Computed values

With RPBE//rev-vdW-DF2, we obtain for CH3O adsorbed on Mo(321) (1.11 nm² of surface per periodic cell) (remark: the surface itself rearranges; at best metastable in rev-vdW-DF2; a forced packing, past saturation) an integral formation energy per adsorbate at 14.4 nm⁻² coverage, vs. CH4(g), H2O(g) and H2(g) of 1.79 eV.